DFT results

AlTiN2 (space group P4/mmm); r2SCAN meta-GGA; theoretical density 4.74 g cm⁻³; ΔE vs. competing phases 267 meV/atom; atomization energy per atom 5.98 eV atom⁻¹; DOS(EF) 0.25 per eV per atom